First-principles data

Calculations on the Shockley partial of 90° character in BP (F-43m) (Burgers vector 1/6⟨112⟩, line along ⟨110⟩, glide plane (111), core structure: glide set, with the single-period reconstruction, dipole array with cores 16 Å apart) with r2SCAN (remark: not checked against measurements; the cell has little or no gap, so it may not be converged) yield a shortest B-P bond (at the B core) of 1.90 Å, a longest B-P bond (at the B core) of 2.06 Å and a B-B bond length (at the B core) of 1.88 Å.